Computed values

Task: estimate the r2SCAN+rVV10 result for Na2S·5H2O (Cmcm).
Answer: 2p orbital population per O atom (occupied states) 5.0, occupied O 2p band centre relative to the VBM -4.54 eV, 1s orbital population per H atom (occupied states) 0.4, occupied H 1s band centre relative to the VBM -7.43 eV, 3p orbital population per S atom (occupied states) 5.1 and occupied S 3p band centre relative to the VBM -0.26 eV

Task: estimate the r2SCAN result for Na3In3IrO8 (R-3m).
Answer: 5s orbital population per In atom (occupied states) 0.6, occupied In 5s band centre relative to the VBM -5.78 eV, 5p orbital population per In atom (occupied states) 0.7, occupied In 5p band centre relative to the VBM -4.40 eV, 5d orbital population per Ir atom (occupied states) 6.7 and occupied Ir 5d band centre relative to the VBM -3.13 eV

Q: What does r2SCAN give for MgIn14Sn (Amm2)?
A: The 5p orbital population per Sn atom (occupied states) is 2.5 and the barycentre of the filled part of the Sn 5p band referenced to the Fermi energy is -2.94 eV.

Task: estimate the r2SCAN result for Ba8PdIn2 (C2/m).
Answer: 5p orbital population per In atom (occupied states) 3.6 and barycentre of the filled part of the In 5p band referenced to the Fermi energy -0.76 eV

Task: estimate the r2SCAN result for Ca2AgTeO6 (P1).
Answer: 4d orbital population per Ag atom (occupied states) 9.4, occupied Ag 4d band centre relative to the VBM -2.97 eV, 5s orbital population per Te atom (occupied states) 0.7, occupied Te 5s band centre relative to the VBM -9.54 eV, 5p orbital population per Te atom (occupied states) 1.2 and occupied Te 5p band centre relative to the VBM -5.56 eV

Task: estimate the r2SCAN result for Tm4(Te4O10)(SO4)4 (P-1).
Answer: 3p orbital population per S atom (occupied states) 1.2, occupied S 3p band centre relative to the VBM -6.37 eV, 2p orbital population per O atom (occupied states) 4.9 and occupied O 2p band centre relative to the VBM -2.60 eV

Task: estimate the r2SCAN result for La2Rh2Zn (Immm).
Answer: 3d orbital population per Zn atom (occupied states) 9.9 and barycentre of the filled part of the Zn 3d band referenced to the Fermi energy -7.26 eV

Q: What does r2SCAN give for La3Cu3Sb4 (I-43d)?
A: The 5s orbital population per Sb atom (occupied states) is 1.6, the occupied Sb 5s band centre relative to the VBM is -9.21 eV, the 5p orbital population per Sb atom (occupied states) is 3.7 and the occupied Sb 5p band centre relative to the VBM is -2.39 eV.

Q: What does r2SCAN give for TiTaNbPd (F-43m)?
A: The 4d orbital population per Pd atom (occupied states) is 9.1 and the barycentre of the filled part of the Pd 4d band referenced to the Fermi energy is -4.24 eV.

Q: What does r2SCAN give for Ti8PdCu3 (P4/mmm)?
A: The 3d orbital population per Ti atom (occupied states) is 2.9, the barycentre of the filled part of the Ti 3d band referenced to the Fermi energy is -1.43 eV, the 4d orbital population per Pd atom (occupied states) is 9.3, the barycentre of the filled part of the Pd 4d band referenced to the Fermi energy is -3.72 eV, the 3d orbital population per Cu atom (occupied states) is 9.7 and the barycentre of the filled part of the Cu 3d band referenced to the Fermi energy is -3.55 eV.

Q: What does r2SCAN give for NaTl2IrF6 (Fm-3m)?
A: The 6s orbital population per Tl atom (occupied states) is 1.9, the occupied Tl 6s band centre relative to the VBM is -3.75 eV, the 6p orbital population per Tl atom (occupied states) is 0.4, the occupied Tl 6p band centre relative to the VBM is -5.10 eV, the 5d orbital population per Ir atom (occupied states) is 7.0 and the occupied Ir 5d band centre relative to the VBM is -1.81 eV.

Task: estimate the r2SCAN result for Nb2Pd9Sb (P4/mmm).
Answer: 5p orbital population per Sb atom (occupied states) 3.4 and barycentre of the filled part of the Sb 5p band referenced to the Fermi energy -4.02 eV

Q: What does r2SCAN+rVV10 give for C18H8CuF4N2O4 (P-1)?
A: The 2p orbital population per C atom (occupied states) is 2.5, the occupied C 2p band centre relative to the VBM is -5.67 eV, the 2p orbital population per O atom (occupied states) is 4.7, the occupied O 2p band centre relative to the VBM is -3.57 eV, the 2p orbital population per F atom (occupied states) is 5.2 and the occupied F 2p band centre relative to the VBM is -6.74 eV.

Q: What does r2SCAN give for ThRu2GeSi (I4mm)?
A: The 4s orbital population per Ge atom (occupied states) is 1.3, the barycentre of the filled part of the Ge 4s band referenced to the Fermi energy is -9.40 eV, the 4p orbital population per Ge atom (occupied states) is 2.7, the barycentre of the filled part of the Ge 4p band referenced to the Fermi energy is -3.57 eV, the 3p orbital population per Si atom (occupied states) is 2.6 and the barycentre of the filled part of the Si 3p band referenced to the Fermi energy is -3.67 eV.

Task: estimate the r2SCAN result for CaLaNiPd (Amm2).
Answer: 4d orbital population per Pd atom (occupied states) 9.5 and barycentre of the filled part of the Pd 4d band referenced to the Fermi energy -3.30 eV

Q: What does r2SCAN+U give for Ni(O2)F (C2221)?
A: The 3d orbital population per Ni atom (occupied states) is 8.1, the barycentre of the filled part of the Ni 3d band referenced to the Fermi energy is -3.75 eV, the 2p orbital population per O atom (occupied states) is 4.2, the barycentre of the filled part of the O 2p band referenced to the Fermi energy is -5.15 eV, the 2p orbital population per F atom (occupied states) is 5.7 and the barycentre of the filled part of the F 2p band referenced to the Fermi energy is -4.34 eV.